1. Cl at the bcc Mo Σ5 (310)[001] symmetric tilt GB, one Mo atom replaced by solute per 0.78 nm² of GB, 1.6 Å from the boundary plane: r2SCAN (remark: this method missed its lab check) solute binding energy relative to a substitutional site in bulk Mo, negative if bound -1.34 eV